Computed values

tetragonal (P42/nmc) HfO2 with Sr on 6.25% of the cation sites and compensating vacancies on 3.12% of the O sites, with the dopants filling adjacent cation planes in turn, normal to the polar phase's c axis, stress-free, Hf30Sr2O62 cell
functional: DFT-r2SCAN
remark: not checked against measurements; the tetragonal cell is distorted, and is tetragonal only on average
⟨ε∞⟩: 4.61

vacancy-compensated, anion-doped Pca2₁ Hf0.5Zr0.5O2 with N on 3.12% of anion sites and 1.56% of O sites empty, zero stress, one Hf16Zr16O61N2 special quasirandom structure (SQS)
functional: DFT (LDA)
remark: not checked against measurements
⟨ε∞⟩: 5.42

P42/nmc tetragonal ZrO2, Ba on 3.12% of cation sites, compensating O vacancies on 1.56% of O sites, coherent with the (111) plane of the polar phase at +3% biaxial strain, in its own most stable orientation, one SQS supercell (Zr31BaO63)
functional: DFT (LDA)
remark: not checked against measurements; the tetragonal cell is distorted, and is tetragonal only on average
⟨ε∞⟩: 5.39

vacancy-compensated K-doped ZrO2 (monoclinic, P21/c) with 6.25% K on cation sites and 4.69% vacancies on O sites, zero stress, one Zr30K2O61 special quasirandom structure (SQS)
functional: DFT-PBEsol
remark: not checked against measurements
⟨ε∞⟩: 5.11

m-phase ZrO2 (P21/c) containing gadolinium at 3.12% and tantalum at 3.12% of all cations, zero stress, one Zr30GdTaO64 special quasirandom structure (SQS)
functional: DFT-r2SCAN
remark: not checked against measurements
⟨ε∞⟩: 4.86

Pca2₁ Hf0.5Zr0.5O2 with 9.38% Cd on cation sites, compensated by vacancies on 4.69% of O sites, zero stress, one Zr15Hf14Cd3O61 special quasirandom structure (SQS)
functional: r²SCAN+rVV10
remark: not checked against measurements; the polar phase is strongly distorted; a more distorted form of the stress-free polar phase is lower
⟨ε∞⟩: 4.80

m-phase HfO2 (P21/c) containing gadolinium at 6.25% and niobium at 6.25% of all cations, zero stress, one Hf28Gd2Nb2O64 special quasirandom structure (SQS)
functional: DFT-HSE06
remark: not checked against measurements
⟨ε∞⟩: 4.34

polar orthorhombic (Pca21) HfO2 with Gd on 12.5% of the cation sites, Si on 6.25% of the cation sites and compensating vacancies on 3.12% of the O sites, stress-free, one quasi-random Hf26Gd4Si2O62 cell
functional: DFT (LDA)
remark: not checked against measurements; the polar phase is strongly distorted
⟨ε∞⟩: 4.90

tetragonal P42/nmc Hf0.5Zr0.5O2, coherent with the (111) plane of the polar phase at -3% biaxial strain, in its own most stable orientation, one SQS supercell (Hf16Zr16O64)
functional: DFT-PBEsol
remark: not checked against measurements; the tetragonal cell is distorted, and is tetragonal only on average
⟨ε∞⟩: 5.05

P42/nmc tetragonal ZrO2, Mg on 6.25% of cation sites, compensating O vacancies on 3.12% of O sites, zero stress, one Zr30Mg2O62 special quasirandom structure (SQS)
functional: DFT-r2SCAN
remark: not checked against measurements
⟨ε∞⟩: 4.92

polar orthorhombic (Pca21) Hf0.5Zr0.5O2 with Gd on 12.5% of the cation sites, Ti on 6.25% of the cation sites and compensating vacancies on 3.12% of the O sites, stress-free, one quasi-random Hf13Zr13Gd4Ti2O62 cell
functional: r²SCAN+rVV10
remark: not checked against measurements; the polar phase is strongly distorted
⟨ε∞⟩: 4.87

vacancy-compensated Sm-doped Hf0.5Zr0.5O2 (monoclinic, P21/c) with 18.8% Sm on cation sites and 4.69% vacancies on O sites, zero stress, one Hf13Zr13Sm6O61 special quasirandom structure (SQS)
functional: DFT (LDA)
remark: not checked against measurements
⟨ε∞⟩: 4.96

P42/nmc tetragonal ZrO2, Er on 12.5% of cation sites, compensating O vacancies on 3.12% of O sites, zero stress, one Zr28Er4O62 special quasirandom structure (SQS)
functional: DFT (LDA)
remark: not checked against measurements
⟨ε∞⟩: 5.42

polar orthorhombic (Pca21) Hf0.5Zr0.5O2 with La on 12.5% of the cation sites and Nb on 12.5% of the cation sites, stress-free, one quasi-random Hf12Zr12La4Nb4O64 cell
functional: r²SCAN+rVV10
remark: not checked against measurements
⟨ε∞⟩: 5.05

P42/nmc tetragonal HfO2, In on 6.25% of cation sites, compensating O vacancies on 1.56% of O sites, zero stress, one Hf30In2O63 special quasirandom structure (SQS)
functional: DFT-r2SCAN
remark: not checked against measurements; the tetragonal cell is distorted, and is tetragonal only on average
⟨ε∞⟩: 4.67

Pca2₁ Hf0.75Zr0.25O2 with 6.25% La on cation sites, compensated by vacancies on 1.56% of O sites, zero stress, one Hf23Zr7La2O63 special quasirandom structure (SQS)
functional: DFT (LDA)
remark: not checked against measurements
⟨ε∞⟩: 5.21

tetragonal P42/nmc phase of HfO2 with La (6.25% of cation sites) and Al (6.25% of cation sites), charge-balanced by vacancies on 3.12% of the O sublattice, zero stress, one Hf28La2Al2O62 special quasirandom structure (SQS)
functional: DFT-PBEsol
remark: not checked against measurements; the tetragonal cell is distorted, and is tetragonal only on average
⟨ε∞⟩: 5.03

monoclinic (P21/c) ZrO2 with Se on 6.25% of the anion sites, fully relaxed Zr32O60Se4 supercell
functional: DFT-HSE06
remark: not checked against measurements
⟨ε∞⟩: 5.16

P42/nmc tetragonal HfO2, Al on 6.25% of cation sites, compensating O vacancies on 1.56% of O sites, coherent with the (111) plane of the polar phase at +1% biaxial strain, in its own most stable orientation, one SQS supercell (Hf30Al2O63)
functional: DFT-r2SCAN
remark: not checked against measurements; the tetragonal cell is distorted, and is tetragonal only on average
⟨ε∞⟩: 4.59

tetragonal P42/nmc phase of ZrO2 with Y (12.5% of cation sites) and Ce (6.25% of cation sites), charge-balanced by vacancies on 3.12% of the O sublattice, zero stress, one Zr26Y4Ce2O62 special quasirandom structure (SQS)
functional: DFT (LDA)
remark: not checked against measurements
⟨ε∞⟩: 5.54

Y,F-codoped monoclinic ZrO2 (P21/c) with Y on 12.5% of cation sites and F on 6.25% of anion sites, zero stress, one Zr28Y4O60F4 special quasirandom structure (SQS)
functional: r²SCAN+rVV10
remark: not checked against measurements
⟨ε∞⟩: 4.62

HfO2 in the tetragonal P42/nmc phase with 6.25% lutetium and 6.25% tantalum substitution on the cation sublattice, zero stress, one Hf28Lu2Ta2O64 special quasirandom structure (SQS)
functional: DFT (LDA)
remark: not checked against measurements
⟨ε∞⟩: 5.24

tetragonal (P42/nmc) HfO2 with Gd on 12.5% of the cation sites and Ta on 12.5% of the cation sites, stress-free, one quasi-random Hf24Gd4Ta4O64 cell
functional: r²SCAN+rVV10
remark: not checked against measurements; the tetragonal cell is distorted, and is tetragonal only on average
⟨ε∞⟩: 4.79

tetragonal (P42/nmc) Hf0.5Zr0.5O2 with Sc on 12.5% of the cation sites and compensating vacancies on 3.12% of the O sites, clamped to the polar phase's (111) plane at +2% biaxial strain, in its own lowest orientation, one quasi-random Hf14Zr14Sc4O62 cell
functional: r²SCAN+rVV10
remark: not checked against measurements; the tetragonal cell is distorted, and is tetragonal only on average
⟨ε∞⟩: 4.80

monoclinic (P21/c) ZrO2 with Ge on 18.8% of the cation sites, stress-free, one quasi-random Zr26Ge6O64 cell
functional: DFT-r2SCAN
remark: not checked against measurements; the monoclinic phase is strongly distorted
⟨ε∞⟩: 4.73

monoclinic (P21/c) Hf0.5Zr0.5O2 with La on 6.25% of the cation sites, Al on 6.25% of the cation sites and compensating vacancies on 3.12% of the O sites, stress-free, one quasi-random Hf14Zr14La2Al2O62 cell
functional: r²SCAN+rVV10
remark: not checked against measurements
⟨ε∞⟩: 4.61

P42/nmc tetragonal Hf0.5Zr0.5O2, La on 12.5% of cation sites, compensating O vacancies on 3.12% of O sites, zero stress, one Hf14Zr14La4O62 special quasirandom structure (SQS)
functional: DFT (LDA)
remark: not checked against measurements; the tetragonal cell is distorted, and is tetragonal only on average
⟨ε∞⟩: 5.28

tetragonal (P42/nmc) ZrO2, clamped to the polar phase's (101) plane at 0% biaxial strain, in its own lowest orientation
functional: DFT-PBEsol
remark: not checked against measurements
⟨ε∞⟩: 5.58

P21/c monoclinic phase of ZrO2 with Te dopants occupying 3.12% of cation sites, zero stress, one Zr31TeO64 special quasirandom structure (SQS)
functional: DFT-HSE06
remark: not checked against measurements
⟨ε∞⟩: 4.56

P42/nmc tetragonal ZrO2, La on 12.5% of cation sites, compensating O vacancies on 3.12% of O sites, coherent with the (111) plane of the polar phase at -2% biaxial strain, in its own most stable orientation, one SQS supercell (Zr28La4O62)
functional: DFT-r2SCAN
remark: not checked against measurements; the tetragonal cell is distorted, and is tetragonal only on average
⟨ε∞⟩: 4.95

polar orthorhombic ZrO2 whose cation sites are 12.5% Gd and 6.25% Ge, with 3.12% of the O sites vacant to compensate, zero stress, one Zr26Gd4Ge2O62 special quasirandom structure (SQS)
functional: r²SCAN+rVV10
remark: not checked against measurements; the polar phase is strongly distorted
⟨ε∞⟩: 4.83

m-phase ZrO2 (P21/c) containing lanthanum at 6.25% and vanadium at 6.25% of all cations, zero stress, one Zr28La2V2O64 special quasirandom structure (SQS)
functional: r²SCAN+rVV10
remark: not checked against measurements
⟨ε∞⟩: 5.01